Within DFT-r2SCAN, an O atom (bonded to 2 In, 1 Ga and 1 Zn; 2.92 Å from the defect) at interstitial H (charge -1; as a hydroxyl; nearest metals In at 2.7 Å, In at 2.8 Å, In at 2.8 Å, Ga at 2.9 Å and Zn at 3.3 Å) in amorphous In-Ga-Zn oxide (In:Ga:Zn = 3:1:2) (remark: not checked against measurements; a learned potential made the glass; it may ionize in a larger cell; metals trap two of the electrons, and in HSE06 such forms are almost never as stable as charge +1; without the cell's charged background, about 0.2 eV higher per unit of positive charge; with the core hole its sign may differ) is found to have an O 1s binding energy shift in the initial-state approximation, relative to the O mean in the pristine film of 0.30 eV and an initial-state chemical shift of the O 1s XPS binding energy from the same atom's defect-free value of -0.07 eV.

An O atom (bonded to 2 In, 1 Ga and 1 Zn; 2.47 Å from the defect) at an O vacancy holding one H (charge -1; as H on metal; the missing O was bonded to 2 In and 1 Ga; nearest metals Ga at 2.1 Å, Ga at 2.3 Å, In at 2.6 Å, In at 2.8 Å and In at 3.5 Å) in a-InGaZnO4 was studied in DFT-r2SCAN (remark: not checked against measurements; a learned potential made the glass; it may ionize in a larger cell; metals trap two of the electrons, and in HSE06 such forms are almost never as stable as charge +1; without the cell's charged background, about 0.2 eV higher per unit of positive charge; with the core hole its sign may differ), where its O 1s binding energy shift in the initial-state approximation, relative to the O mean in the pristine film equals 0.14 eV and its initial-state chemical shift of the O 1s XPS binding energy from the same atom's defect-free value equals 0.13 eV.